First-principles data

Q: What does PBEsol give for a free-standing 0.44 nm diameter [100] nanowire of Pt [Fm-3m] (4 atoms per repeat)?
A: The fractional coordination loss 1 − ⟨Z⟩/Z_bulk of the ideal cut (neighbors within 3.32 Å) is 58 % and the ratio of undercoordinated to total atoms Nuc/N_tot for the ideal bulk truncation is 100 %.

Q: What does r2SCAN give for a freestanding 0.95-nm-diameter nanowire oriented along the [2-1-10] direction of MoP [P-6m2] (16-atom Mo8P8 repeat unit)?
A: The fractional coordination loss 1 − ⟨Z⟩/Z_bulk of the ideal cut (neighbors within 2.94 Å) is 25 % and the ratio of undercoordinated to total atoms Nuc/N_tot for the ideal bulk truncation is 62 %.